Calculated properties

When the reaction O-AlMe2* + H2O2 → O-AlMe(OMe)* + H2O (oxidant's insertion; following O-H* + AlMe3 → O-AlMe2* + CH4; the grafted Al is bonded to one O and one OH of the surface) on hydroxyl-terminated α-Al2O3(0001), 15.3 bridging OH per nm² (slab model with a 1.37 nm² lateral cell) is calculated with ωB97M-V//r2SCAN+rVV10 (remark: not checked against measurements), the adsorption energy before reaction (negative if bound) is -0.76 eV, the reaction energy (from the separated reactants to the separated products) is -4.08 eV, the reaction energy (from the separated reactants to the separated products, at the best site found) is -4.21 eV, the reaction energy (from the separated reactants to the adsorbed products, before desorption) is -4.77 eV and the desorption energy of the gaseous product is 0.69 eV.
When ZrNiBi (F-43m) (r2SCAN structure) is calculated with HSE06 hybrid DFT, the ballistic conductance per area (across the (001) plane) is 0.548 ×10¹⁵ S/m², the ballistic conductance per area (across the (110) plane) is 0.587 ×10¹⁵ S/m² and the ballistic conductance per area (across the (111) plane) is 0.615 ×10¹⁵ S/m².